Computed values

monoclinic Al2C3Hf2 (space group No. 12) by r²SCAN => cell volume per atom 12.6 Å^3/atom
cubic Nb6SiW (space group No. 200) by HSEsol (remark: without LO-TO splitting) => maximum zone-center phonon frequency (no LO-TO splitting) 259 cm^-1